DFT results

Li₅PbNb₂O₈ (#3), middle impurity pair by DFT-r2SCAN → shortest distance between the two Pb atoms 3.922 Å
Ca₂IrCuN (#123), Sn-for-Ir substitution, 1 out of 6 by DFT-HSE06 → substitution energy 2.1 eV